Relaxed structures from a DFT study of interstitial Li near the interface of amorphous HfO2 on amorphous InGaZn4O7

They can include metastable forms and reference structures, such as a clean host or a free molecule. Learned potentials proposed many of the starting structures, and made any amorphous part.

A periodic cell (Ga11Hf40In11LiO157Zn44, net moment 1 μB), relaxed in r2SCAN:
264
Lattice="11 0 0 0 11 0 0 0 26.5684" pbc="T T T"
O 4.358 8.667 0.112
O 10.962 7.112 0.535
O 6.877 8.921 0.597
O 2.945 6.497 0.667
In 1.483 2.416 0.872
O 9.68 9.478 0.889
Zn 7.381 7.05 1.051
Zn 0.143 10.728 1.108
Zn 5.807 1.719 1.228
O 6.171 5.515 1.319
O 1.319 4.405 1.447
Zn 2.792 8.335 1.459
O 5.212 10.881 1.495
Li 5.344 8.886 1.638
O 1.853 9.945 1.631
In 7.857 10.393 1.629
Zn 4.438 6.024 1.963
O 10.846 1.511 2.076
Zn 10.162 7.905 2.175
Zn 3.418 10.951 2.22
O 2.678 1.763 2.485
O 5.484 3.079 2.524
O 8.881 3.974 2.736
Zn 6.931 4.3 2.667
O 8.46 7.142 2.691
O 7.784 1.155 2.751
O 4.272 7.794 2.837
Ga 9.28 2.216 2.914
Zn 1.465 5.102 3.188
O 3.481 5.359 3.574
O 0.152 6.468 3.642
O 7.01 9.727 3.64
Zn 1.032 1.803 3.719
In 3.798 3.171 3.681
O 10.293 9.139 3.929
Zn 5.406 8.782 4.034
Zn 6.067 0.468 4.144
In 9.04 5.675 4.093
O 4.178 10.457 4.107
O 1.771 3.49 4.416
O 10.074 1.837 4.614
O 7.054 4.916 4.579
O 2.233 8.319 4.58
Ga 3.497 6.863 4.722
Zn 8.357 8.804 4.682
Ga 0.441 7.913 4.758
Zn 10.262 10.905 4.769
O 5.099 2.075 4.999
O 1.362 0.26 5.099
Ga 2.797 9.996 5.197
Zn 6.42 3.389 5.492
O 5.1 7.505 5.541
O 8.301 7.171 5.682
O 10.081 4.952 5.844
Zn 1.078 4.659 5.873
Zn 6.564 6.159 6.101
O 8.953 10.317 6.106
Zn 9.623 3.062 6.152
O 2.477 6.059 6.223
O 6.097 10.846 6.287
Ga 1.243 1.364 6.63
O 0.157 7.892 6.576
Zn 4.745 1.25 6.708
O 7.819 2.413 6.719
Zn 5.379 9.059 6.847
Ga 7.749 0.485 6.916
O 0.546 3.02 6.936
O 5.398 4.581 6.867
O 3.344 9.445 6.916
In 9.504 6.556 7.335
O 2.916 1.097 7.369
Zn 10.322 9.548 7.421
Zn 3.731 5.243 7.551
Zn 2.001 7.666 7.591
O 0.081 0.366 7.666
O 7.681 5.518 7.988
O 6.357 8.319 8.344
In 6.631 3.647 8.405
O 5.263 2.017 8.456
Ga 2.693 10.469 8.472
O 7.723 0.262 8.731
Zn 0.676 3.892 8.733
O 10.748 5.587 8.739
O 3.466 6.913 8.841
O 9.438 8.388 8.757
O 1.404 9.157 8.79
O 2.642 4.147 8.892
Zn 3.364 2.352 9.181
Ga 0.247 0.947 9.421
Zn 4.648 8.344 9.48
Zn 5.773 0.557 9.61
In 6.765 6.447 9.619
O 4.217 10.248 9.595
O 2.056 0.798 9.805
O 10.681 2.617 9.81
In 7.737 9.345 9.792
O 5.346 4.903 10.019
Zn 8.294 1.367 10.413
O 7.386 3.13 10.411
In 10.963 8.966 10.35
O 10.114 10.908 10.381
In 3.297 5.521 10.468
Ga 10.312 5.931 10.469
O 8.461 6.138 10.889
O 6.072 8.002 10.859
O 4.093 2.104 11.026
O 0.579 7.122 11.069
O 6.928 10.996 11.086
Zn 5.588 3.366 11.355
In 3.341 0.003 11.521
O 8.96 8.883 11.507
Zn 8.435 4.28 11.638
O 10.434 4.566 11.73
Zn 10.776 2.639 11.767
O 1.593 9.809 11.909
O 2.288 4.604 12.086
O 3.724 6.907 12.099
Zn 2.082 7.971 12.182
Zn 9.405 10.653 12.248
O 9.088 1.621 12.299
Zn 2.753 2.678 12.388
Zn 8.309 7.4 12.55
Ga 5.179 7.966 12.577
O 4.719 9.756 12.582
Zn 6.387 10.797 12.934
O 1.024 1.833 12.965
Zn 0.57 5.463 13.08
O 5.144 4.021 13.161
O 6.554 7.042 13.421
O 3.711 0.958 13.451
O 8.181 4.124 13.565
Zn 3.491 5.131 13.612
Zn 1.042 10.88 13.682
O 6.54 1.627 13.784
O 1.383 7.14 13.778
Ga 8.269 2.291 13.864
O 9.548 6.68 13.89
O 10.204 9.992 13.878
Zn 6.48 5.102 13.968
Zn 10.74 8.143 14.333
O 7.157 9.601 14.283
O 2.948 3.219 14.398
O 10.926 4.284 14.64
Zn 4.072 10.276 14.593
Hf 4.802 2.249 14.672
O 4.512 8.225 14.721
O 2.175 9.738 14.872
Hf 1.129 2.704 14.976
O 9.306 1.543 15.189
Hf 9.269 5.269 15.34
O 3.099 5.772 15.422
Hf 2.571 7.731 15.419
Hf 8.734 10.339 15.372
Hf 6.499 7.858 15.532
O 0.973 0.87 15.598
O 7.249 5.908 15.613
O 4.75 0.701 16.015
O 5.093 3.782 16.031
O 8.456 8.361 16.119
O 8.177 3.772 16.228
O 0.635 7.951 16.161
O 7.518 0.471 16.542
O 10.241 10.011 16.623
O 1.814 3.324 16.807
Hf 1.299 10.291 16.863
O 5.354 6.579 17.011
O 5.859 9.111 17.018
Hf 3.368 4.644 17.101
O 9.794 6.036 17.127
Hf 8.709 2.079 17.219
O 2.886 8.796 17.184
Hf 6.574 4.726 17.365
Hf 10.089 8.044 17.471
Hf 5.823 0.077 17.662
O 1.922 0.711 18.087
O 10.225 3.523 18.057
Hf 4.441 7.932 18.19
O 10.126 1.04 18.298
O 7.214 2.873 18.324
O 2.936 6.234 18.291
Hf 0.882 2.317 18.51
O 4.855 4.276 18.491
O 0.317 9.403 18.649
O 7.652 5.835 18.74
O 8.729 8.68 18.919
O 7.463 0.296 19.007
O 4.706 9.889 18.971
O 5.059 1.502 19.209
O 2.28 3.807 19.221
Hf 9.537 5.117 19.174
O 0.248 6.852 19.306
Hf 9.33 10.618 19.566
O 5.588 7.403 19.824
Hf 4.148 3.241 20.08
Hf 1.814 5.69 20.061
Hf 7.168 1.995 20.305
Hf 7.621 7.669 20.261
O 8.611 3.644 20.375
Hf 1.035 8.784 20.381
O 0.59 2.009 20.516
O 2.726 7.587 20.58
O 2.36 10.322 20.562
Hf 4.321 10.981 20.557
O 10.914 4.676 20.727
O 8.94 1.129 20.85
O 8.959 6.41 20.907
O 5.866 3.434 21.092
O 10.837 10.359 21.054
O 3.292 1.68 21.184
O 3.542 5.026 21.171
O 8.307 9.53 21.297
O 6.128 0.526 21.433
Hf 9.97 2.748 21.565
Hf 4.646 7.386 21.665
Hf 1.536 0.724 21.829
O 4.689 9.443 21.877
O 6.685 7.952 22.122
O 10.886 8.005 22.064
O 1.362 5.974 22.294
Hf 10.186 5.894 22.443
O 7.814 2.54 22.677
O 5.66 5.892 22.685
Hf 6.6 10.012 22.667
Hf 6.502 4.08 22.95
Hf 9.847 9.888 22.86
O 10.793 1.16 22.952
O 1.698 3.301 22.98
O 1.589 9.736 22.988
Hf 2.927 4.727 23.127
O 10.248 3.95 23.199
O 3.495 7.288 23.348
O 8.213 5.498 23.365
Hf 1.462 7.731 23.471
O 4.575 3.494 23.596
O 8.236 10.896 23.597
O 2.308 1.011 23.766
O 8.744 8.314 23.825
Hf 7.065 7.069 24.093
O 5.698 0.631 24.256
O 5.979 8.897 24.43
Hf 0.479 2.505 24.493
O 10.9 6.731 24.454
Hf 7.726 1.556 24.648
O 10.755 9.636 24.727
Hf 3.988 1.909 24.804
Zn 9.077 4.226 24.91
O 2.428 5.684 24.873
O 7.131 3.614 24.962
Hf 1.799 10.448 24.986
O 9.504 2.123 25.119
O 5.557 6.166 25.285
O 2.115 8.44 25.282
Hf 3.861 7.197 25.461
O 2.307 2.903 25.589
O 3.625 0.046 25.745
O 10.909 4.151 25.72
Hf 9.791 8.08 25.659
O 8.228 6.807 25.85
Hf 5.557 10.228 25.966
O 0.768 0.842 26.076
O 4.965 2.693 26.332
Zn 5.852 4.431 26.253
O 7.185 0.592 26.439
Hf 1.072 5.607 26.414

A periodic cell (Ga11Hf40In11LiO157Zn44, charge +1), relaxed in HSE06:
264
Lattice="11 0 0 0 11 0 0 0 26.5684" pbc="T T T"
O 4.354 8.657 0.109
O 10.963 7.11 0.544
O 6.852 8.921 0.636
O 2.937 6.492 0.657
In 1.492 2.415 0.855
O 9.668 9.477 0.908
Zn 7.376 7.048 1.064
Zn 0.139 10.73 1.093
Zn 5.769 1.714 1.193
O 6.164 5.504 1.327
O 1.316 4.396 1.422
Zn 2.775 8.331 1.427
O 5.196 10.881 1.503
Li 5.316 8.896 1.646
O 1.838 9.934 1.648
In 7.843 10.394 1.624
Zn 4.43 6.038 1.952
O 10.865 1.517 2.074
Zn 10.149 7.903 2.175
Zn 3.399 10.949 2.218
O 2.686 1.775 2.466
O 5.508 3.033 2.547
Zn 6.928 4.29 2.67
O 8.468 7.122 2.719
O 7.843 1.103 2.784
O 8.879 3.954 2.76
Ga 9.3 2.203 2.91
O 4.24 7.789 2.85
Zn 1.48 5.085 3.158
O 3.495 5.341 3.565
Zn 1.047 1.794 3.709
In 3.808 3.16 3.66
O 0.163 6.428 3.685
O 6.984 9.708 3.655
Zn 5.373 8.779 4.043
O 10.291 9.114 3.959
Zn 6.035 0.445 4.146
In 9.041 5.649 4.101
O 4.152 10.453 4.121
O 1.793 3.476 4.401
O 10.094 1.827 4.612
O 7.058 4.895 4.59
O 2.22 8.307 4.613
Ga 3.485 6.85 4.709
Zn 8.349 8.768 4.653
Ga 0.435 7.884 4.78
Zn 10.243 10.897 4.766
O 5.085 2.077 5.008
O 1.362 0.257 5.104
Ga 2.78 9.986 5.208
Zn 6.416 3.375 5.51
O 5.078 7.496 5.547
O 8.297 7.152 5.696
Zn 1.064 4.634 5.844
O 10.061 4.928 5.852
Zn 9.619 3.032 6.149
Zn 6.55 6.15 6.082
O 8.929 10.33 6.102
O 2.462 6.026 6.182
O 6.063 10.822 6.316
Ga 1.242 1.345 6.636
O 0.141 7.882 6.595
Zn 4.734 1.246 6.715
O 7.808 2.392 6.724
Ga 7.712 0.468 6.922
O 0.553 3.002 6.931
O 5.398 4.575 6.883
Zn 5.321 9.022 6.92
O 3.312 9.451 6.93
In 9.489 6.535 7.333
O 2.911 1.087 7.372
Zn 10.267 9.544 7.405
Zn 3.72 5.266 7.533
Zn 1.995 7.68 7.601
O 0.088 0.344 7.667
O 7.669 5.515 8.018
In 6.598 3.677 8.433
O 6.276 8.301 8.42
O 5.264 2.032 8.462
Ga 2.691 10.466 8.499
O 7.695 0.238 8.731
Zn 0.672 3.897 8.723
O 10.731 5.587 8.73
O 9.387 8.39 8.747
O 3.461 6.891 8.767
O 1.405 9.162 8.826
O 2.637 4.157 8.914
Zn 3.358 2.36 9.184
Ga 0.257 0.945 9.413
Zn 5.764 0.545 9.597
In 6.775 6.486 9.626
O 4.206 10.246 9.629
Zn 4.572 8.299 9.708
O 2.061 0.816 9.795
O 10.694 2.612 9.798
In 7.707 9.355 9.828
O 5.363 4.947 10.037
In 10.902 8.976 10.303
Zn 8.286 1.371 10.417
O 7.378 3.142 10.402
In 3.311 5.56 10.44
O 10.107 10.927 10.363
Ga 10.313 5.948 10.459
O 8.474 6.128 10.876
O 6.247 8.049 10.926
O 4.077 2.139 11.031
O 0.544 7.168 11.04
O 6.931 0.029 11.085
Zn 5.579 3.385 11.366
In 3.347 0.041 11.54
O 8.991 8.902 11.496
Zn 8.469 4.283 11.623
O 3.758 7.342 11.571
O 10.489 4.584 11.704
Zn 10.775 2.645 11.755
O 1.585 9.917 11.936
O 2.43 4.733 12.15
Zn 2.043 8.053 12.115
Zn 9.453 10.666 12.246
O 9.095 1.635 12.295
Zn 2.765 2.729 12.405
Zn 8.298 7.416 12.527
Ga 5.188 8.031 12.593
O 4.754 9.828 12.604
Zn 6.42 10.835 12.942
O 1.04 1.9 12.963
Zn 0.577 5.497 13.084
O 5.158 4.021 13.188
O 3.727 1 13.445
O 6.538 7.031 13.408
O 8.204 4.128 13.542
O 1.447 7.173 13.718
Zn 1.056 10.898 13.697
O 6.564 1.643 13.808
Zn 3.503 5.001 13.801
Ga 8.288 2.304 13.869
O 9.563 6.686 13.871
O 10.21 10 13.883
Zn 6.516 5.104 13.957
Zn 10.757 8.146 14.31
O 7.181 9.595 14.271
O 2.94 3.187 14.44
O 10.936 4.309 14.633
O 4.504 8.16 14.615
Zn 4.075 10.293 14.579
Hf 4.818 2.239 14.694
O 2.205 9.751 14.892
Hf 1.101 2.701 14.99
O 9.321 1.556 15.189
Hf 9.279 5.287 15.345
Hf 2.572 7.736 15.402
Hf 8.746 10.33 15.381
O 3.054 5.77 15.501
Hf 6.514 7.855 15.513
O 0.968 0.859 15.58
O 7.265 5.912 15.605
O 4.765 0.69 16.007
O 5.066 3.789 16.044
O 0.635 7.935 16.122
O 8.464 8.358 16.117
O 8.181 3.782 16.216
O 7.537 0.468 16.546
O 10.257 9.996 16.619
O 1.782 3.317 16.813
Hf 1.311 10.287 16.862
O 5.377 6.586 16.997
O 5.836 9.115 16.967
O 9.806 6.036 17.136
Hf 8.72 2.09 17.212
Hf 3.342 4.623 17.173
O 2.897 8.767 17.17
Hf 6.571 4.722 17.358
Hf 10.107 8.042 17.468
Hf 5.837 0.07 17.66
O 1.92 0.715 18.072
O 10.217 3.512 18.051
Hf 4.463 7.926 18.175
O 10.121 1.034 18.296
O 7.215 2.858 18.306
O 2.968 6.237 18.344
Hf 0.872 2.309 18.514
O 4.866 4.263 18.505
O 0.345 9.387 18.629
O 7.651 5.819 18.734
O 8.749 8.666 18.921
O 7.457 0.273 19.011
O 4.725 9.877 18.958
O 5.067 1.488 19.208
O 2.299 3.809 19.192
Hf 9.522 5.099 19.181
O 0.278 6.864 19.328
Hf 9.325 10.611 19.567
O 5.598 7.411 19.828
Hf 4.154 3.227 20.093
Hf 1.819 5.686 20.084
Hf 7.164 1.978 20.292
Hf 7.631 7.668 20.267
O 8.611 3.623 20.366
Hf 1.034 8.768 20.376
O 0.589 2.002 20.515
Hf 4.326 10.965 20.548
O 2.71 7.57 20.643
O 2.367 10.306 20.565
O 10.909 4.67 20.72
O 8.934 1.118 20.845
O 8.958 6.393 20.904
O 10.835 10.338 21.044
O 5.873 3.413 21.093
O 3.295 1.661 21.168
O 3.533 4.988 21.184
O 8.312 9.518 21.294
O 6.125 0.517 21.43
Hf 9.964 2.729 21.565
Hf 4.659 7.383 21.671
Hf 1.537 0.711 21.82
O 4.7 9.435 21.875
O 6.694 7.95 22.128
O 10.895 7.982 22.065
O 1.36 5.942 22.307
Hf 10.188 5.881 22.44
O 7.822 2.531 22.683
O 5.68 5.886 22.683
Hf 6.606 10.009 22.665
O 10.8 1.149 22.945
Hf 6.505 4.071 22.947
Hf 9.861 9.866 22.862
O 1.699 3.272 22.978
O 1.555 9.726 22.985
Hf 2.92 4.699 23.133
O 10.253 3.936 23.187
O 8.226 5.489 23.379
O 3.509 7.274 23.351
Hf 1.479 7.713 23.455
O 4.577 3.483 23.59
O 8.245 10.877 23.597
O 2.325 0.984 23.751
O 8.771 8.295 23.819
Hf 7.079 7.067 24.094
O 5.708 0.624 24.263
O 6.001 8.897 24.434
Hf 0.476 2.495 24.487
O 10.923 6.728 24.465
Hf 7.729 1.539 24.638
O 10.753 9.644 24.744
Hf 3.987 1.894 24.794
Zn 9.078 4.196 24.894
O 2.437 5.677 24.871
O 7.125 3.594 24.954
Hf 1.799 10.439 24.97
O 9.503 2.116 25.119
O 5.565 6.17 25.284
O 2.124 8.435 25.262
Hf 3.863 7.186 25.455
O 2.304 2.885 25.573
O 3.63 0.037 25.735
O 10.914 4.143 25.708
Hf 9.807 8.075 25.655
O 8.226 6.841 25.863
Hf 5.556 10.216 25.97
O 0.781 0.838 26.075
Zn 5.851 4.432 26.236
O 4.938 2.707 26.325
O 7.173 0.588 26.446
Hf 1.065 5.607 26.392

A periodic cell (Ga11Hf40In11LiO157Zn44, charge +1), relaxed in HSE06:
264
Lattice="11 0 0 0 11 0 0 0 26.5684" pbc="T T T"
O 4.454 8.562 0.031
O 10.874 7.083 0.543
O 2.915 6.471 0.666
In 1.471 2.481 0.861
O 9.716 9.49 0.892
O 6.799 8.871 1.01
Zn 0.167 10.771 1.067
O 6.225 5.577 1.313
Zn 7.605 6.995 1.306
Zn 5.914 1.793 1.402
Zn 2.921 8.37 1.432
O 1.26 4.442 1.475
O 1.893 9.949 1.467
O 5.181 10.957 1.487
In 7.973 10.485 1.573
O 10.885 1.559 2.041
Zn 4.455 6.03 1.971
Zn 3.339 0.057 2.173
Zn 10.271 7.965 2.221
O 7.834 1.422 2.276
O 2.654 1.861 2.473
O 5.416 3.243 2.551
Zn 5.573 9.136 2.574
O 8.919 4.112 2.708
Zn 6.941 4.35 2.726
Ga 9.318 2.343 2.778
O 8.566 7.251 2.896
O 4.248 7.803 2.863
Zn 1.524 5.163 3.205
O 3.502 5.412 3.604
O 7.093 9.958 3.601
Zn 1.016 1.856 3.731
In 3.776 3.206 3.733
O 0.185 6.494 3.685
O 10.341 9.177 3.945
O 4.038 10.574 4.008
In 9.104 5.677 4.179
Zn 5.83 0.244 4.408
O 1.776 3.528 4.439
O 9.994 1.877 4.515
Zn 8.288 8.735 4.541
O 7.128 4.885 4.633
Ga 3.646 7.031 4.623
O 2.24 8.356 4.6
Ga 0.462 7.938 4.8
Zn 10.209 10.947 4.752
O 5.067 2.087 5.034
O 1.331 0.314 5.104
Ga 2.788 10.034 5.178
Zn 6.415 3.375 5.524
O 8.321 7.192 5.71
O 5.098 7.402 5.684
Zn 1.099 4.688 5.919
O 10.094 4.954 5.895
Zn 9.617 3.053 6.127
Zn 6.563 6.157 6.099
O 8.929 10.384 6.106
O 2.44 6.095 6.254
O 6.05 10.859 6.389
O 0.131 7.922 6.596
Ga 1.236 1.356 6.659
O 7.816 2.415 6.741
Zn 4.718 1.324 6.775
Zn 5.392 8.988 6.762
Ga 7.729 0.504 6.947
O 0.52 3.001 6.932
O 5.396 4.523 6.902
O 3.341 9.513 6.893
O 2.899 1.134 7.41
In 9.495 6.574 7.357
Zn 10.246 9.563 7.383
Zn 3.743 5.307 7.506
Zn 2.026 7.667 7.568
O 0.124 0.32 7.701
O 7.661 5.532 8.012
In 6.606 3.679 8.447
O 6.369 8.351 8.369
O 5.275 2.038 8.51
Ga 2.7 10.471 8.477
Zn 0.671 3.898 8.734
O 7.733 0.267 8.753
O 10.708 5.579 8.753
O 9.427 8.399 8.757
O 1.476 9.117 8.831
O 2.64 4.163 8.902
O 3.512 6.909 8.858
Zn 3.35 2.369 9.215
Ga 0.268 0.932 9.442
Zn 4.659 8.367 9.478
Zn 5.768 0.544 9.619
In 6.762 6.473 9.625
O 4.217 10.262 9.609
O 2.068 0.787 9.826
O 10.712 2.6 9.816
In 7.734 9.354 9.8
O 5.37 4.916 10.039
In 10.965 8.958 10.303
Zn 8.277 1.369 10.432
O 7.382 3.136 10.415
O 10.142 10.885 10.388
In 3.322 5.524 10.46
Ga 10.294 5.938 10.479
O 8.447 6.134 10.889
O 6.081 8.002 10.867
O 4.088 2.102 11.047
O 0.538 7.143 11.072
O 6.929 10.991 11.091
Zn 5.581 3.362 11.371
O 8.949 8.877 11.489
In 3.338 10.999 11.534
Zn 8.438 4.285 11.643
O 10.434 4.569 11.724
Zn 10.774 2.639 11.772
O 1.605 9.824 11.931
O 2.313 4.618 12.08
O 3.716 6.935 12.058
Zn 2.063 7.973 12.171
Zn 9.424 10.633 12.237
O 9.089 1.615 12.293
Zn 2.756 2.687 12.401
Zn 8.302 7.405 12.55
Ga 5.17 7.966 12.568
O 4.714 9.753 12.586
Zn 6.373 10.796 12.935
O 1.028 1.849 12.975
Zn 0.561 5.462 13.085
O 5.146 4.024 13.174
O 6.539 7.046 13.425
O 3.72 0.954 13.457
O 8.179 4.115 13.566
Zn 3.485 5.117 13.629
Zn 1.041 10.88 13.69
O 6.537 1.627 13.778
O 1.386 7.139 13.775
Ga 8.262 2.284 13.852
O 9.543 6.674 13.891
O 10.196 9.991 13.88
Zn 6.487 5.103 13.975
Zn 10.736 8.139 14.328
O 7.155 9.604 14.288
O 2.954 3.214 14.411
O 10.923 4.28 14.646
Zn 4.066 10.274 14.605
Hf 4.805 2.245 14.678
O 4.502 8.219 14.727
O 2.172 9.744 14.898
Hf 1.131 2.704 14.98
O 9.277 1.539 15.187
Hf 9.267 5.269 15.348
O 3.091 5.773 15.438
Hf 2.563 7.73 15.416
Hf 8.728 10.345 15.373
Hf 6.496 7.861 15.521
O 0.954 0.877 15.604
O 7.253 5.911 15.616
O 4.76 0.702 16.02
O 5.096 3.783 16.041
O 8.454 8.362 16.112
O 8.174 3.782 16.243
O 0.628 7.956 16.155
O 7.521 0.467 16.563
O 10.231 10.01 16.618
O 1.813 3.323 16.812
Hf 1.287 10.285 16.858
O 5.363 6.568 17.017
O 5.853 9.104 17.013
Hf 3.371 4.636 17.107
O 9.795 6.034 17.138
Hf 8.708 2.083 17.218
O 2.881 8.77 17.194
Hf 6.571 4.725 17.368
Hf 10.074 8.046 17.451
Hf 5.825 0.068 17.666
O 1.916 0.7 18.083
O 10.221 3.514 18.065
Hf 4.453 7.931 18.176
O 10.118 1.039 18.298
O 7.22 2.863 18.333
O 2.951 6.219 18.315
Hf 0.883 2.304 18.504
O 4.858 4.258 18.496
O 0.301 9.394 18.634
O 7.653 5.835 18.756
O 8.728 8.662 18.916
O 7.457 0.275 19.022
O 4.716 9.871 18.979
O 5.063 1.479 19.218
O 2.288 3.788 19.22
Hf 9.523 5.093 19.184
O 0.28 6.856 19.339
Hf 9.328 10.606 19.558
O 5.591 7.409 19.837
Hf 4.15 3.215 20.074
Hf 1.827 5.675 20.056
Hf 7.171 1.972 20.306
Hf 7.628 7.662 20.253
O 8.609 3.625 20.39
Hf 1.035 8.76 20.352
O 0.601 1.987 20.512
O 2.724 7.562 20.624
O 2.369 10.294 20.575
Hf 4.326 10.956 20.564
O 10.907 4.663 20.72
O 8.947 1.112 20.848
O 8.944 6.394 20.934
O 10.846 10.332 21.038
O 5.857 3.394 21.107
O 3.302 1.652 21.181
O 3.54 4.991 21.186
O 8.322 9.505 21.292
O 6.127 0.5 21.44
Hf 9.987 2.72 21.553
Hf 4.641 7.377 21.658
Hf 1.549 0.706 21.829
O 4.67 9.425 21.925
O 10.92 7.978 22.043
O 6.669 7.987 22.134
O 1.353 5.932 22.305
Hf 10.197 5.869 22.439
O 7.802 2.505 22.685
O 5.741 5.885 22.651
Hf 6.582 10.025 22.709
Hf 9.856 9.85 22.821
O 10.81 1.14 22.941
O 1.703 3.237 22.964
Hf 6.498 4.038 22.953
O 1.571 9.723 23.005
Hf 2.896 4.683 23.117
O 10.273 3.918 23.184
O 3.493 7.197 23.343
O 8.26 5.449 23.435
Hf 1.467 7.71 23.439
O 4.578 3.506 23.633
O 8.256 10.862 23.569
O 8.827 8.216 23.742
O 2.329 0.983 23.78
Hf 7.111 7.048 23.968
O 5.68 0.598 24.252
Hf 0.497 2.458 24.485
O 10.92 6.718 24.47
Hf 7.728 1.497 24.637
O 6.149 8.906 24.559
O 10.74 9.644 24.735
Hf 4.002 1.918 24.846
Zn 9.102 4.114 24.873
O 2.383 5.614 24.877
O 7.138 3.578 24.961
Hf 1.792 10.432 24.99
O 9.505 2.085 25.098
O 5.571 6.212 25.276
O 2.125 8.411 25.255
Hf 3.77 7.099 25.44
O 2.347 2.896 25.6
Hf 9.804 8.087 25.63
O 10.926 4.096 25.734
O 3.613 0.046 25.764
O 8.075 7.079 25.931
O 0.779 0.87 26.046
Hf 5.5 10.282 26.033
O 7.259 0.371 26.314
Zn 5.908 4.419 26.264
Li 6.19 7.751 26.3
O 5.076 2.613 26.364
Hf 1.025 5.602 26.425
